Simulation summary

DFT-r2SCAN gives tetragonal Co2Zn [I4/mmm, tetragonal] a unscreened plasma energy of free electrons of 6.95 eV, a least unscreened plasma energy over polarisations of 6.27 eV, a lowest plasmon of 13.02 eV, a plasmonic quality −ε1/ε2 at 633 nm of 0.45, a sunlight absorbed by an opaque piece of 31 % and a daylight through a 10 nm film of 24 %.

DFT-r2SCAN gives triclinic Eu3NbO7 [P-1, triclinic] an energy above hull of 0.0 meV/atom, a cohesive energy of 6.16 eV/atom and a density of 7.20 g/cm³.

r2SCAN+rVV10 predicts that monoclinic Fr3P2 [C2/c, monoclinic] has a field gradient Vzz (P) of 4.48 ×10²¹ V/m² and a field gradient's asymmetry (P) of 0.14.

r2SCAN+U+rVV10 gives trigonal TlCrSnCl6 [P312, trigonal] a nearest neighbours (Cr–Cl) of 2.37 Å, a nearest neighbours (Sn–Cl) of 2.83 Å and a nearest neighbours (Tl–Cl) of 3.13 Å.

DFT-r2SCAN predicts that monoclinic Ni3GeSe2S2 [C2, monoclinic] has an energy above hull of 84 meV/atom, a cohesive energy of 3.93 eV/atom and a density of 5.25 g/cm³.

r2SCAN+rVV10 predicts that monoclinic CsAgScCl6 [C2, monoclinic] has a band centre from the valence band top (filled shells, Cl 3p) of -2.08 eV.

DFT-r2SCAN predicts that orthorhombic LaYbS3 [Pnma, orthorhombic] has a gap slope with pressure of 5.0 meV/GPa, a theoretical gap slope with log volume of -0.33 eV, a theoretical least direct gap slope with log volume of -0.46 eV, a log moment slope with log volume of -0.04 and a hydrostatic bulk modulus of 65.7 GPa.

Experimentally, Cu2MgSn3S8 (cubic, Fd-3m) has a band gap of 1.65 eV (powder). DFT-HSE06 predicts that rhombohedral Cu2MgSn3S8 [R-3m, rhombohedral] has a theoretical band gap of 1.40 eV.